| compound | space group | system | method | remark | result |
|---|---|---|---|---|---|
| monoclinic MgP$_{2}$O$_{6}$ | No. 12 | - | r²SCAN | without LO-TO splitting | ω$_{max}$(Γ) 1290 cm⁻¹ |
| monoclinic MgZn$_{2}$Se$_{3}$ | No. 8 | - | PET-MAD-S 1.6 (machine-learned potential) | - | E$_{f}$ -1.06 eV per atom |
| Ba3S2Te | P-3m1 | - | PBEsol+D3(BJ) | without LO-TO splitting | ω$_{max}$(Γ) 227 cm⁻¹ |
| orthorhombic LaYMo$_{2}$N$_{6}$ | No. 38 | (010) plane strained biaxially by -2.25%, remaining dimensions unchanged | r²SCAN | - | wavenumber of the lowest-lying optical phonon at the Brillouin zone centre (negative if imaginary) 87.37 cm⁻¹ |
| tetragonal ordered Zr$_{0.5}$Ti$_{0.5}$CuSi$_{2}$ | No. 99 | - | LDA (VWN) | - | average DOS within approximately ±0.2 eV of the Fermi level 0.446 states/eV per atom |
| wurtzite MgTe | No. 186 | shear strain of +4.5% between the [11-20] and [0001] directions | HSE06+BSE | - | n$_{BSE}$(589 nm) 2.746 |
| B2 RhIn | - | biaxial ε$_{∥}$ = -2%, (001) plane | PBEsol | doubtful | E(ε) − E(0) -3.636 meV per atom |
| rhombohedral Cs$_{5}$CuSb$_{2}$ | No. 166 | - | PBEsol | - | wavenumber of the lowest-lying optical phonon at the Brillouin zone centre (negative if imaginary) 30.35 cm⁻¹ |
| monoclinic MnPd$_{2}$ | No. 12 | - | PBEsol | not the ground state | volume 14.4 Å3/atom |
| rhombohedral MgHfO$_{3}$ | No. 161 | - | r²SCAN | - | ε$_{s}$ 16.2 |
| trigonal CdZn$_{5}$Se$_{6}$ | No. 156 | - | PBEsol | without LO-TO splitting | ω$_{max}$(Γ) 240 cm⁻¹ |
| L12-ordered CoPt$_{3}$ | - | - | PBEsol | without LO-TO splitting | ω$_{max}$(Γ) 205 cm⁻¹ |
| MgTiPdIn | P4mm | - | LAK | - | E$_{f}$ -0.33 eV per atom |
| rhombohedral Ba$_{2}$Cd$_{3}$Ag | No. 166 | - | PBEsol | - | E$_{f}$ -0.25 eV per atom |
| orthorhombic ordered In$_{0.6}$Ga$_{0.4}$P$_{0.6}$As$_{0.4}$ | No. 44 | biaxial ε$_{∥}$ = +2%, (001) plane | PBEsol | without LO-TO splitting | ω$_{max}$(Γ) 326 cm⁻¹ |
| MgCoGa | I4mm | on the lattice of MgRuGa | r²SCAN | - | net spin moment 0.30 μB/atom |